Simulation summary

Formula	Space group	System	Functional	Volume per atom [Å³ per atom]
GaAlAs2	Cm, No. 8	+0.8% (100) biaxial strain	PET-MAD-S 1.6 (machine-learned potential)	23.2